Simulation summary

We ran DFT-PBEsol on Fe3Ni3O8 (space group Imm2) (+1.6% uniaxial strain along [001], other dimensions held) (remark: doubtful) and found that its total magnetic moment per atom is 0.43 μ_B/atom.
We ran DFT-PBE on La2NiSnO6 (space group P21/c) (+0.5% biaxial strain in the (001) plane) and found that its cell parameter a is 5.683 Å, its b is 5.850 Å, its c is 9.790 Å, its crystal density is 6.862 g/cm3, its average nearest-neighbor distance ⟨dNN⟩ is 2.158 Å and its min. O–1NN distance is 2.089 Å.
When Rb2Sn2O5 (space group P4/mmm) is calculated with SevenNet-0 (machine-learned potential), the bulk modulus K is 76 GPa.
When Al2 As1 Ga2 N3 (space group Cm, monoclinic) (-1.5% uniaxial strain along [001]) is calculated with PET-OMAD-S (machine-learned potential), the average volume per atom is 13.3 Å³ per atom.